Simulation summary

A neutral Ru-on-Ir antisite in RuIrCo (I4mm) (27-atom cell) was studied in DFT (PBEsol) (remark: doubtful), where its net magnetic moment of the simulation cell (spin only) equals 9.982 Bohr magnetons and its largest on-site spin moment equals 1.052 Bohr magnetons. Within DFT (LDA), Cl_{O} (1-fold site) in trigonal ordered Ba0.5Sr0.5SO4 (P-3m1) (1/24 substitution) is found to have a net magnetic moment of the simulation cell (spin only) of 1 Bohr magnetons and a largest on-site spin moment of 0.247 Bohr magnetons. V_{Zn}^× (site 2 of 3) in triclinic Mg2CdZn3Te6 (P1) (24 atoms per supercell) was studied in r2SCAN+rVV10 (remark: doubtful: the moment doesn't fit the electron count, so bands are partly filled on this k-mesh), where its net magnetic moment of the simulation cell (spin only) equals 1.631 Bohr magnetons and its largest on-site spin moment equals 0.258 Bohr magnetons. Within DFT (LDA), Se_{C} (site 1 of 7) in 21R-SiC (14.3% Se doping) (remark: doubtful) is found to have a net magnetic moment of the simulation cell (spin only) of 0.076 Bohr magnetons and a largest on-site spin moment of 0.037 Bohr magnetons. Within r2SCAN+rVV10, Fe_{Sn} (site 3 of 4) in trigonal HfSn4S3Se7 (P3m1) (1/12 substitution) is found to have a net magnetic moment of the simulation cell (spin only) of 1.956 Bohr magnetons and a largest on-site spin moment of 2.273 Bohr magnetons. Within HSEsol, Bi_{Te} (site 2 of 3) in trigonal ordered Cd0.5Zn0.5Se0.25Te0.75 (P3m1) (1/12 substitution) (remark: doubtful) is found to have a net magnetic moment of the simulation cell (spin only) of 0.000 Bohr magnetons and a largest on-site spin moment of 0.000 Bohr magnetons. As_{S} (site 5 of 6) in trigonal WVS3Te (P3m1) (1/18 substitution) was studied in HSE06+D3(BJ) (remark: doubtful: the run may have ended in a false, metastable or unconverged electronic or spin state), where its net magnetic moment of the simulation cell (spin only) equals 2.99 Bohr magnetons. Within rev-vdW-DF2, V_{Cl}^× (1-fold site) in monoclinic MnGe2Cl6 (C2/m) (27 atoms per supercell) is found to have a net magnetic moment of the simulation cell (spin only) of 14 Bohr magnetons and a largest on-site spin moment of 4.241 Bohr magnetons. Within DFT (r2SCAN), F_{i}^× in trigonal AcHgO6I (P312) (27 atoms per supercell) (remark: doubtful) is found to have a net magnetic moment of the simulation cell (spin only) of 1 Bohr magnetons. Within DFT (r2SCAN), v_{C}^× in trigonal Zr2VCN2 (P3m1) (24 atoms per supercell) (remark: doubtful) is found to have a net magnetic moment of the simulation cell (spin only) of 0.041 Bohr magnetons and a largest on-site spin moment of 1.548 Bohr magnetons. Within DFT (r2SCAN), Pd_{Al} in YAlO3 perovskite (1/8 substitution) is found to have a net magnetic moment of the simulation cell (spin only) of 1 Bohr magnetons and a largest on-site spin moment of 0.606 Bohr magnetons. N_{O} (next to 3 Ga) in trigonal ZnGa2GeO6 (P-3m1) (1/24 substitution) was studied in DFT (r2SCAN), where its net magnetic moment of the simulation cell (spin only) equals 1 Bohr magnetons and its largest on-site spin moment equals 0.215 Bohr magnetons. C substituting for O (site 3 of 3) in Ta2O5 (Pmmn) (5% C) was studied in DFT (PBEsol) (remark: doubtful), where its net magnetic moment of the simulation cell (spin only) equals 0.125 Bohr magnetons and its largest on-site spin moment equals 0.063 Bohr magnetons. Te_{I} (site 3 of 4) in monoclinic I (C2) (1/24 substitution) was studied in rVV10, where its net magnetic moment of the simulation cell (spin only) equals 1 Bohr magnetons and its largest on-site spin moment equals 0.385 Bohr magnetons. Within mBJ, Cr_{Mg} in NaCl-type MgSe (1/16 substitution) is found to have a net magnetic moment of the simulation cell (spin only) of 4 Bohr magnetons and a largest on-site spin moment of 3.692 Bohr magnetons. Ni_{Zn} in hexagonal ZnTiO3 (12.5% Ni doping) was studied in DFT (LDA), where its net magnetic moment of the simulation cell (spin only) equals 2.003 Bohr magnetons and its largest on-site spin moment equals 1.473 Bohr magnetons. Within r2SCAN+D3(BJ), P_{Ga}^× (site 1 of 2) in orthorhombic ordered In0.25Ga0.5Al0.25P (Amm2) (32 atoms per supercell) (remark: doubtful: the moment doesn't fit the electron count, so bands are partly filled on this k-mesh) is found to have a net magnetic moment of the simulation cell (spin only) of 0.666 Bohr magnetons and a largest on-site spin moment of 0.135 Bohr magnetons. Within DFT (PBEsol), a neutral Fr vacancy in FrSbO3 (P-1) (30-atom cell) (remark: doubtful: the cell isn't fully relaxed) is found to have a net magnetic moment of the simulation cell (spin only) of 1 Bohr magnetons and a largest on-site spin moment of 0.127 Bohr magnetons. Si_{S} in cooperite (PtS) (1/16 substitution) was studied in optB86b-vdW (remark: doubtful: the moment doesn't fit the electron count, so bands are partly filled on this k-mesh), where its net magnetic moment of the simulation cell (spin only) equals 0.716 Bohr magnetons and its largest on-site spin moment equals 0.052 Bohr magnetons. Pb_{In} (site 1 of 2) in tetragonal In4Al3N7 (I-4m2) (25% Pb doping) was studied in DFT (r2SCAN) (remark: doubtful), where its net magnetic moment of the simulation cell (spin only) equals 0.359 Bohr magnetons and its largest on-site spin moment equals 0.136 Bohr magnetons. Fe substituting for Ta in 2H-TaSe2 (P63/mmc) (1 in 8) was studied in HSEsol, where its net magnetic moment of the simulation cell (spin only) equals 4.638 Bohr magnetons and its largest on-site spin moment equals 2.800 Bohr magnetons. Within vdW-DF-cx, a neutral Cu antisite on the B site in CuB2SnO6 (P-1, triclinic) (30-atom cell) is found to have a net magnetic moment of the simulation cell (spin only) of 3 Bohr magnetons and a largest on-site spin moment of 0.613 Bohr magnetons. Os_{Ru} in rhombohedral CaNi2RuO6 (R3) (1/4 substitution) was studied in hybrid DFT (HSE06), where its net magnetic moment of the simulation cell (spin only) equals 24 Bohr magnetons and its largest on-site spin moment equals 1.849 Bohr magnetons. V_{Ga}^× (site 2 of 4) in monoclinic Ga4Al2PAs5 (Pm) (24 atoms per supercell) was studied in PBEsol+D3 (remark: doubtful), where its net magnetic moment of the simulation cell (spin only) equals 0.000 Bohr magnetons and its largest on-site spin moment equals 0.000 Bohr magnetons. Y_{W} in wolframite-type MgWO4 (P2/c) (1/8 substitution) was studied in r2SCAN+rVV10, where its net magnetic moment of the simulation cell (spin only) equals 3 Bohr magnetons and its largest on-site spin moment equals 0.727 Bohr magnetons. P_{Be} in zinc blende BeSe (F-43m) (1/27 substitution) was studied in TM (remark: doubtful: the moment doesn't fit the electron count, so bands are partly filled on this k-mesh), where its net magnetic moment of the simulation cell (spin only) equals 0.553 Bohr magnetons and its largest on-site spin moment equals 0.139 Bohr magnetons. V_{K}^× (10-fold site) in tetragonal K5AuO2Te (P4/mmm) (36 atoms per supercell) was studied in DFT (PBEsol), where its net magnetic moment of the simulation cell (spin only) equals 1 Bohr magnetons and its largest on-site spin moment equals 0.102 Bohr magnetons. Ga_{Pd} (site 2 of 2) in orthorhombic Na2Pd3O4 (Immm) (1/12 substitution) was studied in DFT (r2SCAN) (remark: doubtful: the moment doesn't fit the electron count, so bands are partly filled on this k-mesh), where its net magnetic moment of the simulation cell (spin only) equals 0.780 Bohr magnetons and its largest on-site spin moment equals 0.159 Bohr magnetons. As substituting for O (site 1 of 3) in Mg3V2O8 (Cmce) (1 in 16) was studied in MS-PBEl, where its net magnetic moment of the simulation cell (spin only) equals 1 Bohr magnetons and its largest on-site spin moment equals 0.352 Bohr magnetons. Within DFT (LDA), Re substituting for Sb (next to 6 Se) in Sb2Se2Te (R3m) (1 in 14) is found to have a net magnetic moment of the simulation cell (spin only) of 2 Bohr magnetons and a largest on-site spin moment of 1.098 Bohr magnetons. Within AM05, a neutral Na vacancy (16-fold site) in Na6CoSe4 (P63mc) (44-atom cell) is found to have a net magnetic moment of the simulation cell (spin only) of 13 Bohr magnetons and a largest on-site spin moment of 2.348 Bohr magnetons. V_{N}^× in cubic Cs2FeNiC6N6 (Fm-3m) (32 atoms per supercell) was studied in r2SCAN+rVV10, where its net magnetic moment of the simulation cell (spin only) equals 3 Bohr magnetons and its largest on-site spin moment equals 1.700 Bohr magnetons.